{"formula": "amorphous HfO₂ with 6.7 × 10¹⁴ F atoms/cm²", "case": "MoCl5 adsorbed on a full inhibitor layer of (dimethylamino)trimethylsilane (bound by SiMe3(NMe2) + F* → C2H6N* + SiC3H9F; 2.5 per nm²), less one molecule per cell,, simulation cell cross-section 1.19 nm²", "xc": "r2SCAN+rVV10", "remark": "not checked against measurements; one patch of a glass that a learned potential made; the slab has a lower form", "adsorption energy of the intact molecule, negative when bound [eV]": -1.75}
{"formula": "clean (110) facet of W", "case": "reaction MoCl5 → MoCl5* (between the inhibitors) at a full inhibitor layer of butanethiol (bound by BuSH → C4H9S* + ½ H2; 6.1 per nm²), less one molecule per cell,, simulation cell cross-section 1.48 nm²", "xc": "r2SCAN+rVV10", "remark": "not checked against measurements; the adsorbed precursor is ionized, so this holds only at about one per cell; the inhibitors move aside, over an unknown barrier; the reference layer relaxed to a lower form; the top may be a constrained point on the way into the layer", "ΔE‡ (from the adsorbed state) [eV]": 0.56}